{"formula": "Y2Ni2Ag3", "sg": "Cmmm", "xc": "r2SCAN", "absorption cross section per unit volume of a small sphere in water from 400 to 700 nm [μm²/μm³]": 17, "absorption cross section per unit volume of a small sphere in water from 700 to 1350 nm [μm²/μm³]": 5.2}